Be on Ga's site in β-Ga2O3 in C2/m (tetrahedral Ga site, charge +1, no free-carrier scattering, 1e20 defects/cm³) was studied in r2SCAN + T-matrix and Boltzmann transport (remark: this method missed its lab check on dopants that give free carriers; the longest shear waves are probably too slow), where its mean phonon-defect scattering rate from the mass change alone (1 THz) equals 0.057 ns⁻¹.

Within r2SCAN + T-matrix and Boltzmann transport, Mo on B's site in zinc-blende BP in F-43m (neutral, 1 unpaired electron, 1e20 defects/cm³) (remark: this method missed its lab check; leaves out scattering by the defect's spin or reorientation; rough, as its electronic state depends on the k-points) is found to have a mean phonon-defect scattering rate from the mass change alone (1.5 THz) of 0.30 ns⁻¹, a mean phonon-defect scattering rate from the mass change alone (2 THz) of 1.1 ns⁻¹, a mean phonon-defect scattering rate from the mass change alone (3 THz) of 9.5 ns⁻¹, a mean phonon-defect scattering rate from the mass change alone (4 THz) of 84 ns⁻¹, a mean phonon-defect scattering rate from the mass change alone (6 THz) of 180 ns⁻¹ and a mean phonon-defect scattering rate from the mass change alone (8 THz) of 80 ns⁻¹.

Fe on In's site in ZnInGaO4 in R3m (ordered model, neutral, 5 unpaired electrons, 1e20 defects/cm³) was studied in PBEsol (partly with r2SCAN force constants) + T-matrix and Boltzmann transport (remark: the same calculation in r2SCAN missed its lab check; leaves out scattering by the defect's spin or reorientation; the real, disordered material conducts heat much less well), where its mean phonon-defect scattering rate from the mass change alone (3 THz) equals 10 ns⁻¹.

Within PBEsol (partly with r2SCAN force constants) + T-matrix and Boltzmann transport, W on In's site in wurtzite InN in P63mc (charge +3, no free-carrier scattering, 1e20 defects/cm³) (remark: the same calculation in r2SCAN missed its lab check on dopants that give free carriers; from a small supercell, whose images affect the defect strongly; the host's gap nearly or wholly closes in this functional) is found to have a mean phonon-defect scattering rate from the mass change alone (0.5 THz) of 0.0081 ns⁻¹, a mean phonon-defect scattering rate from the mass change alone (1 THz) of 0.15 ns⁻¹, a mean phonon-defect scattering rate from the mass change alone (1.5 THz) of 1.1 ns⁻¹, a mean phonon-defect scattering rate from the mass change alone (2 THz) of 6.4 ns⁻¹, a mean phonon-defect scattering rate from the mass change alone (3 THz) of 18 ns⁻¹ and a mean phonon-defect scattering rate from the mass change alone (4 THz) of 13 ns⁻¹.